Computed values

At the r²SCAN molecular dynamics level, one impact of a neutral 25 eV Ar atom on Si(111), with one H on each top Si atom, after 5.2 exchanges per nm² of H for F (incident along the normal, aimed at a point 0.1 Å from the highest Si atom, on a line that passes 0.10 Å from H 1.5 Å above the top and 0.10 Å from Si at the top, slab at 0 K, depths below the host's highest atom, negative above it) (remark: one trajectory, not a mean) shows a projectile depth at 35.3 fs of -1.27 angstrom, a projectile depth at 46.9 fs of -0.67 angstrom, a projectile depth at 114.7 fs of 0.00 angstrom, a projectile depth at 195.7 fs of -0.51 angstrom, a projectile depth at 249.7 fs of -1.72 angstrom and a projectile depth at 291.7 fs of -2.96 angstrom.